[PET-OMat-S (machine-learned potential)] YNiBi (space group P6₃/mmc, No. 194): atomic volume = 22.4 Å³/atom
[B3LYP] Al₂BP₂As (space group P3m1, No. 156): theoretical Eg^dir = 2.624 eV
[DFT-HSE06] SnSi₄Ge₂C (space group Cm, No. 8) (remark: doubtful: the cell isn't fully relaxed): atomic volume = 19.1 Å³/atom
[DFT-r2SCAN] LiNaAg₂Se₂ (space group P3̄m1, No. 164): formation enthalpy = -0.69 eV per atom